crystal & space group & case & theory & result \\
\hline
tetragonal Ca2LaSn & P4/mmm & - & r2SCAN & E_f -0.48 eV/atom \\
monoclinic Sr2LaMoO6 & P2_1/c & - & r²SCAN+U & Pugh ratio (K/G) 2.43; v_l 5.95 km/s; speed of sound (transverse waves) 3.07 km/s; mean sound speed 3.43 km/s; Debye temperature T_D 415 K; minimum lattice thermal conductivity 1.1 W/(m K) \\
La2Pd7In12 & P-6 & - & r2SCAN & ω_p 3.30 eV; v_F,rms 5.53 ×10⁵ m/s; ρ·λ 26.9 ×10⁻¹⁶ Ω m²; plasma frequency along the direction where it is lowest 2.18 eV; Drude plasma energy (maximum over directions) 4.82 eV; ρλ product along the best axis 13.4 ×10⁻¹⁶ Ω m² \\
monoclinic HoYNBr3 & C2/m & - & r²SCAN+rVV10 & volume 25.2 A^3/atom \\
LuPdGe & Imm2 & - & r2SCAN & lutetium 5d occupation number per atom 2.1; Lu 5d-band center vs. E_F (occupied states) -3.03 eV; lutetium 4f occupation number per atom 14; Lu 4f-band center vs. E_F (occupied states) -5.18 eV; palladium 4d occupation number per atom 9.2; Pd 4d-band center vs. E_F (occupied states) -3.71 eV \\
monoclinic La3Ir2Si4 & C2/m & - & r2SCAN & avg. Im ε_inter for λ from 800 to 2500 nm 28 \\
tetragonal La2CoZnSb & P4/mmm & recoil-free γ-ray resonance absorption by antimony-121 & r²SCAN+rVV10 & Sb Mössbauer shift δ (w.r.t. InSb) 0.94 mm/s; antimony nuclear quadrupole coupling e²Qq -0.58 mm/s; zz component of the Sb electric-field-gradient tensor in its principal axis system 1.31 ×10²¹ V/m²; antimony electric field gradient (EFG) asymmetry parameter 0.00 \\
triclinic Rb3TiF6 & P-1 & - & HSE06 & calculated E_g (direct) 3.36 eV \\